Calculated properties

SnMgCu₂Te₄ [No. 111]; r²SCAN+rVV10; rms vibrational amplitude of copper in the c direction at 298 K: 0.145 Å; 298 K rms displacement ⟨u_⊥c²⟩^(1/2) of copper atoms: 0.137 Å; rms vibrational amplitude of magnesium in the c direction at 298 K: 0.131 Å; 298 K rms displacement ⟨u_⊥c²⟩^(1/2) of magnesium atoms: 0.133 Å; rms vibrational amplitude of tin in the c direction at 298 K: 0.108 Å; 298 K rms displacement ⟨u_⊥c²⟩^(1/2) of tin atoms: 0.115 Å
K₂P₂O₅F₂ [No. 15]; r2SCAN; K rms displacement from equilibrium along a, ⟨u_a²⟩^(1/2), at 298 K: 0.157 Å; √⟨u_b²⟩ of K at 298 K: 0.185 Å; rms vibrational amplitude of potassium in the c direction at 298 K: 0.138 Å; P rms displacement from equilibrium along a, ⟨u_a²⟩^(1/2), at 298 K: 0.134 Å; √⟨u_b²⟩ of P at 298 K: 0.158 Å; rms vibrational amplitude of phosphorus in the c direction at 298 K: 0.129 Å
Zn₂GeF₈ [No. 12]; r2SCAN; F rms displacement from equilibrium along a, ⟨u_a²⟩^(1/2), at 298 K: 0.108 Å; √⟨u_b²⟩ of F at 298 K: 0.114 Å; rms vibrational amplitude of fluorine in the c direction at 298 K: 0.111 Å
Rb2KYF6 [P21/c]; r2SCAN; Rb rms displacement from equilibrium along a, ⟨u_a²⟩^(1/2), at 298 K: 0.166 Å; √⟨u_b²⟩ of Rb at 298 K: 0.160 Å; rms vibrational amplitude of rubidium in the c direction at 298 K: 0.174 Å; K rms displacement from equilibrium along a, ⟨u_a²⟩^(1/2), at 298 K: 0.135 Å; √⟨u_b²⟩ of K at 298 K: 0.127 Å; rms vibrational amplitude of potassium in the c direction at 298 K: 0.133 Å
MgCoGaO4 [P4122]; r²SCAN+U; rms vibrational amplitude of oxygen in the c direction at 298 K: 0.064 Å; 298 K rms displacement ⟨u_⊥c²⟩^(1/2) of oxygen atoms: 0.063 Å
double perovskite RuDySr₂O₆; r2SCAN; Sr rms displacement from equilibrium along a, ⟨u_a²⟩^(1/2), at 298 K: 0.087 Å; √⟨u_b²⟩ of Sr at 298 K: 0.090 Å; rms vibrational amplitude of strontium in the c direction at 298 K: 0.088 Å; Dy rms displacement from equilibrium along a, ⟨u_a²⟩^(1/2), at 298 K: 0.062 Å; √⟨u_b²⟩ of Dy at 298 K: 0.061 Å; rms vibrational amplitude of dysprosium in the c direction at 298 K: 0.063 Å
In₂ScS₄ [No. 74]; r2SCAN; S rms displacement from equilibrium along a, ⟨u_a²⟩^(1/2), at 298 K: 0.107 Å; √⟨u_b²⟩ of S at 298 K: 0.122 Å; rms vibrational amplitude of sulfur in the c direction at 298 K: 0.114 Å
CrGdTeO₆ [No. 163]; r²SCAN+U; rms vibrational amplitude of oxygen in the c direction at 298 K: 0.081 Å; 298 K rms displacement ⟨u_⊥c²⟩^(1/2) of oxygen atoms: 0.076 Å
K₂Mn₃H₄P₄O₁₂ [No. 166]; r²SCAN+U; rms vibrational amplitude of potassium in the c direction at 298 K: 0.138 Å; 298 K rms displacement ⟨u_⊥c²⟩^(1/2) of potassium atoms: 0.115 Å; rms vibrational amplitude of manganese in the c direction at 298 K: 0.100 Å; 298 K rms displacement ⟨u_⊥c²⟩^(1/2) of manganese atoms: 0.095 Å; rms vibrational amplitude of hydrogen in the c direction at 298 K: 0.126 Å; 298 K rms displacement ⟨u_⊥c²⟩^(1/2) of hydrogen atoms: 0.179 Å
La₄Ge₃S₁₂ [No. 161]; r2SCAN; rms vibrational amplitude of lanthanum in the c direction at 298 K: 0.118 Å; 298 K rms displacement ⟨u_⊥c²⟩^(1/2) of lanthanum atoms: 0.117 Å; rms vibrational amplitude of germanium in the c direction at 298 K: 0.097 Å; 298 K rms displacement ⟨u_⊥c²⟩^(1/2) of germanium atoms: 0.095 Å; rms vibrational amplitude of sulfur in the c direction at 298 K: 0.111 Å; 298 K rms displacement ⟨u_⊥c²⟩^(1/2) of sulfur atoms: 0.116 Å
KHoC₂O₆ [No. 15]; r2SCAN; K rms displacement from equilibrium along a, ⟨u_a²⟩^(1/2), at 298 K: 0.117 Å; √⟨u_b²⟩ of K at 298 K: 0.127 Å; rms vibrational amplitude of potassium in the c direction at 298 K: 0.152 Å; Ho rms displacement from equilibrium along a, ⟨u_a²⟩^(1/2), at 298 K: 0.081 Å; √⟨u_b²⟩ of Ho at 298 K: 0.076 Å; rms vibrational amplitude of holmium in the c direction at 298 K: 0.085 Å
Ga₂La₄O₉ [No. 14]; r2SCAN; La rms displacement from equilibrium along a, ⟨u_a²⟩^(1/2), at 298 K: 0.071 Å; √⟨u_b²⟩ of La at 298 K: 0.072 Å; rms vibrational amplitude of lanthanum in the c direction at 298 K: 0.078 Å; Ga rms displacement from equilibrium along a, ⟨u_a²⟩^(1/2), at 298 K: 0.074 Å; √⟨u_b²⟩ of Ga at 298 K: 0.070 Å; rms vibrational amplitude of gallium in the c direction at 298 K: 0.071 Å
Ba₄OI₆ [No. 186]; r²SCAN+rVV10; rms vibrational amplitude of barium in the c direction at 298 K: 0.132 Å; 298 K rms displacement ⟨u_⊥c²⟩^(1/2) of barium atoms: 0.128 Å; rms vibrational amplitude of oxygen in the c direction at 298 K: 0.126 Å; 298 K rms displacement ⟨u_⊥c²⟩^(1/2) of oxygen atoms: 0.118 Å; rms vibrational amplitude of iodine in the c direction at 298 K: 0.151 Å; 298 K rms displacement ⟨u_⊥c²⟩^(1/2) of iodine atoms: 0.141 Å
PbCa₂O₄ [No. 55]; r2SCAN; Ca rms displacement from equilibrium along a, ⟨u_a²⟩^(1/2), at 298 K: 0.072 Å; √⟨u_b²⟩ of Ca at 298 K: 0.089 Å; rms vibrational amplitude of calcium in the c direction at 298 K: 0.074 Å; Pb rms displacement from equilibrium along a, ⟨u_a²⟩^(1/2), at 298 K: 0.071 Å; √⟨u_b²⟩ of Pb at 298 K: 0.064 Å; rms vibrational amplitude of lead in the c direction at 298 K: 0.060 Å
Y₂GeO₅ [No. 14]; r2SCAN; Y rms displacement from equilibrium along a, ⟨u_a²⟩^(1/2), at 298 K: 0.068 Å; √⟨u_b²⟩ of Y at 298 K: 0.064 Å; rms vibrational amplitude of yttrium in the c direction at 298 K: 0.070 Å; Ge rms displacement from equilibrium along a, ⟨u_a²⟩^(1/2), at 298 K: 0.065 Å; √⟨u_b²⟩ of Ge at 298 K: 0.057 Å; rms vibrational amplitude of germanium in the c direction at 298 K: 0.069 Å
TbCuSO₇H₃ [No. 62]; r2SCAN; H rms displacement from equilibrium along a, ⟨u_a²⟩^(1/2), at 298 K: 0.136 Å; √⟨u_b²⟩ of H at 298 K: 0.171 Å; rms vibrational amplitude of hydrogen in the c direction at 298 K: 0.171 Å; S rms displacement from equilibrium along a, ⟨u_a²⟩^(1/2), at 298 K: 0.074 Å; √⟨u_b²⟩ of S at 298 K: 0.084 Å; rms vibrational amplitude of sulfur in the c direction at 298 K: 0.090 Å
laitakarite (Bi₄Se₃) [No. 166]; r²SCAN+rVV10; rms vibrational amplitude of bismuth in the c direction at 298 K: 0.140 Å; 298 K rms displacement ⟨u_⊥c²⟩^(1/2) of bismuth atoms: 0.116 Å; rms vibrational amplitude of selenium in the c direction at 298 K: 0.115 Å; 298 K rms displacement ⟨u_⊥c²⟩^(1/2) of selenium atoms: 0.103 Å
β-TiAl₂O₅; r2SCAN; O rms displacement from equilibrium along a, ⟨u_a²⟩^(1/2), at 298 K: 0.074 Å; √⟨u_b²⟩ of O at 298 K: 0.065 Å; rms vibrational amplitude of oxygen in the c direction at 298 K: 0.070 Å
BiAlCdTe [No. 160]; r²SCAN+rVV10; rms vibrational amplitude of cadmium in the c direction at 298 K: 0.143 Å; 298 K rms displacement ⟨u_⊥c²⟩^(1/2) of cadmium atoms: 0.159 Å; rms vibrational amplitude of aluminum in the c direction at 298 K: 0.125 Å; 298 K rms displacement ⟨u_⊥c²⟩^(1/2) of aluminum atoms: 0.126 Å; rms vibrational amplitude of bismuth in the c direction at 298 K: 0.126 Å; 298 K rms displacement ⟨u_⊥c²⟩^(1/2) of bismuth atoms: 0.118 Å
VMnLiO₄ [No. 63]; r²SCAN+U; Li rms displacement from equilibrium along a, ⟨u_a²⟩^(1/2), at 298 K: 0.162 Å; √⟨u_b²⟩ of Li at 298 K: 0.108 Å; rms vibrational amplitude of lithium in the c direction at 298 K: 0.105 Å; Mn rms displacement from equilibrium along a, ⟨u_a²⟩^(1/2), at 298 K: 0.086 Å; √⟨u_b²⟩ of Mn at 298 K: 0.081 Å; rms vibrational amplitude of manganese in the c direction at 298 K: 0.079 Å
InFe₂CuSe₄ [No. 121]; r2SCAN; rms vibrational amplitude of copper in the c direction at 298 K: 0.131 Å; 298 K rms displacement ⟨u_⊥c²⟩^(1/2) of copper atoms: 0.134 Å; rms vibrational amplitude of iron in the c direction at 298 K: 0.110 Å; 298 K rms displacement ⟨u_⊥c²⟩^(1/2) of iron atoms: 0.122 Å; rms vibrational amplitude of indium in the c direction at 298 K: 0.116 Å; 298 K rms displacement ⟨u_⊥c²⟩^(1/2) of indium atoms: 0.115 Å
Pd₅Fe₃ [No. 65]; r2SCAN; Fe rms displacement from equilibrium along a, ⟨u_a²⟩^(1/2), at 298 K: 0.074 Å; √⟨u_b²⟩ of Fe at 298 K: 0.092 Å; rms vibrational amplitude of iron in the c direction at 298 K: 0.094 Å; Pd rms displacement from equilibrium along a, ⟨u_a²⟩^(1/2), at 298 K: 0.083 Å; √⟨u_b²⟩ of Pd at 298 K: 0.071 Å; rms vibrational amplitude of palladium in the c direction at 298 K: 0.074 Å
BaP₁₅ [No. 2]; r²SCAN+rVV10; Ba rms displacement from equilibrium along a, ⟨u_a²⟩^(1/2), at 298 K: 0.120 Å; √⟨u_b²⟩ of Ba at 298 K: 0.126 Å; rms vibrational amplitude of barium in the c direction at 298 K: 0.117 Å; P rms displacement from equilibrium along a, ⟨u_a²⟩^(1/2), at 298 K: 0.125 Å; √⟨u_b²⟩ of P at 298 K: 0.118 Å; rms vibrational amplitude of phosphorus in the c direction at 298 K: 0.127 Å
ZrHf₃O₈ [No. 2]; r2SCAN; Hf rms displacement from equilibrium along a, ⟨u_a²⟩^(1/2), at 298 K: 0.053 Å; √⟨u_b²⟩ of Hf at 298 K: 0.052 Å; rms vibrational amplitude of hafnium in the c direction at 298 K: 0.051 Å; Zr rms displacement from equilibrium along a, ⟨u_a²⟩^(1/2), at 298 K: 0.054 Å; √⟨u_b²⟩ of Zr at 298 K: 0.053 Å; rms vibrational amplitude of zirconium in the c direction at 298 K: 0.052 Å